Relaxed structures from a DFT study of the reaction SiH2I2* → SiHI2* + H* on Si-terminated tetragonal WSi2(112) precovered with 6.4 CH per nm²

They can include metastable forms and reference structures, such as a clean host or a free molecule. Learned potentials proposed many of the starting structures, and made any amorphous part.

A slab (C8H8Si60W24), relaxed in rev-vdW-DF2 with the first 48 atoms held:
100
Lattice="12.8777 0 0 -3.2607 9.6582 0 0 0 27.5" pbc="T T F"
Si 3.079 3.092 6
Si 9.518 3.092 6
Si -0.154 6.311 6
Si 6.285 6.311 6
Si 3.051 9.531 6
Si 9.49 9.531 6
Si 5.51 2.3 6.67
Si 11.949 2.3 6.67
Si 2.276 5.519 6.67
Si 8.715 5.519 6.67
Si -0.957 8.739 6.67
Si 5.482 8.739 6.67
W 1.479 1.485 7.322
W 7.918 1.485 7.322
W 4.685 4.705 7.322
W 11.124 4.705 7.322
W 1.451 7.924 7.322
W 7.89 7.924 7.322
Si 3.887 0.671 7.973
Si 10.326 0.671 7.973
Si 0.654 3.89 7.973
Si 7.093 3.89 7.973
Si 3.86 7.109 7.973
Si 10.299 7.109 7.973
Si 3.085 3.098 8.643
Si 9.524 3.098 8.643
Si -0.148 6.317 8.643
Si 6.29 6.317 8.643
Si 3.057 9.537 8.643
Si 9.496 9.537 8.643
W 5.493 2.283 9.294
W 11.932 2.283 9.294
W 2.26 5.503 9.294
W 8.699 5.503 9.294
W -0.973 8.722 9.294
W 5.465 8.722 9.294
Si 1.462 1.468 9.946
Si 7.901 1.468 9.946
Si 4.668 4.688 9.946
Si 11.107 4.688 9.946
Si 1.435 7.907 9.946
Si 7.874 7.907 9.946
Si 3.893 0.676 10.616
Si 10.332 0.676 10.616
Si 0.66 3.896 10.616
Si 7.099 3.896 10.616
Si 3.866 7.115 10.616
Si 10.304 7.115 10.616
W 3.037 9.525 11.222
W 3.078 3.098 11.293
W 9.524 3.1 11.278
W -0.145 6.318 11.275
W 6.296 6.323 11.375
W 9.504 9.534 11.389
Si 5.446 2.304 11.91
Si 11.926 2.298 11.971
Si 2.282 5.515 11.956
Si 8.715 5.488 11.993
Si -0.946 8.744 11.974
Si 5.413 8.718 12.024
Si 7.92 1.457 12.411
Si 11.161 4.745 12.517
Si 1.485 7.947 12.545
Si 1.505 1.523 12.734
Si 4.712 4.72 12.729
Si 7.91 7.949 12.721
W 3.938 0.698 13.223
W 10.251 0.714 13.159
W 7.119 3.838 13.179
W 0.651 3.907 13.162
W 3.778 7.146 13.212
W 10.368 7.069 13.178
Si -0.196 6.37 13.838
Si 12.659 0.046 14.034
Si 9.215 2.798 13.986
Si 3.055 2.995 13.974
Si 6.419 6.371 14.05
Si 6.126 1.778 14.281
Si 2.541 5.303 14.494
Si -0.782 8.65 14.54
Si 5.236 9.151 14.572
Si 11.789 2.924 14.665
Si 9.314 5.386 14.681
Si 2.388 8.776 14.729
C 11.6 1.145 15.028
C 7.502 5.225 14.995
C 0.759 5.285 14.966
C 5.206 7.357 15.003
C -2.532 8.495 14.987
C 6.943 0.372 15.295
C 10.211 3.811 15.265
C 0.728 9.18 15.398
H 11.317 0.746 16.009
H 7.106 4.92 15.972
H 0.337 5.111 15.961
H 4.95 6.985 16.002
H 10.02 8.275 16.009
H 9.85 3.419 16.237
H 3.913 0.175 16.278
H 7.043 0.628 16.364
